Compound; Case; Theory; Remark; Lowest segregation energy, referenced to a substitutional site in bulk Rh (negative values favour segregation) [eV]
fcc Rh Σ5 (001) twist grain boundary containing W; one solute per 0.72 nm² of boundary area; RPBE; the same calculation in r2SCAN missed its lab check; -0.16